First-principles data

orthorhombic TaRu2H in Immm | rev-vdW-DF2 | ΔE_f: -0.02 eV per atom
MoSb2O6 in Aea2, no spin | DFT-r2SCAN | ΔE_f: -1.70 eV per atom
cubic GePo in P213 | r²SCAN+rVV10 | ΔE_f: 0.11 eV per atom
triclinic Hg3S2O7 in P1 | r²SCAN+D4 | ΔE_f: -1.02 eV per atom
Rb14Cu12O13 in Pm-3m | r²SCAN+U | ΔE_f: -1.09 eV per atom
tetragonal Pd6Ag5Zn in P4/mmm | DFT-r2SCAN | ΔE_f: -0.16 eV per atom
MgMnGe in Pnma | DFT-r2SCAN | ΔE_f: -0.27 eV per atom
orthorhombic FeCo2Ge2 in Pmma | DFT-r2SCAN | ΔE_f: -0.06 eV per atom
cubic Gd2W3O12 in P213 | DFT-r2SCAN | ΔE_f: -2.80 eV per atom [measured: Gd2W3O12 (C2/c): formation enthalpy = -4607 kJ/mol (298 K)]
GaN5 in Cm | DFT-HSE06 | ΔE_f: 0.59 eV per atom
rhombohedral SrAcGaTiO6 in R3, spin polarization neglected | PBE0 | ΔE_f: -3.06 eV per atom
CuO in P42/mmc | r²SCAN+U | ΔE_f: -0.80 eV per atom [measured: CuO (tenorite, C2/c): formation enthalpy = -157.3 kJ/mol (298 K)]
trigonal Zr3C2Cl2 in P3m1 | DFT-r2SCAN | ΔE_f: -1.51 eV per atom
tetragonal Sr2Rh in I4/mcm | DFT-r2SCAN | ΔE_f: -0.14 eV per atom
La2ScAlO6 in R-3 | DFT-r2SCAN | ΔE_f: -3.71 eV per atom
rhombohedral Sr7Al6HfO18 in R-3 | DFT-r2SCAN | ΔE_f: -3.27 eV per atom